First-principles data

r2SCAN-D4/SMD//B3LYP-D4 predicts that H2O2 + Ga(OH)2(SbH2)(H2O) → H2O + Ga(OH)2(OSbH2)(H2O) (in water) (un-ionized molecules at 1 M in pure water, without explicit solvation) (remark: checked against only a few measurements) has a reaction Gibbs energy Δ_rG at 25 °C of -337.3 kJ/mol. DLPNO-CCSD(T)/CBS//B3LYP-D4 plus ωB97M-V/SMD solvation gives the forward reaction of the aqueous equilibrium B(NH2)2(NHB(OH)(NH2)) + H2O ⇌ B(NH2)3 + B(OH)2(NH2) (un-ionized molecules at 1 M in pure water, without explicit solvation) (remark: checked against only a few measurements) a reaction Gibbs energy Δ_rG at 25 °C of -36.8 kJ/mol.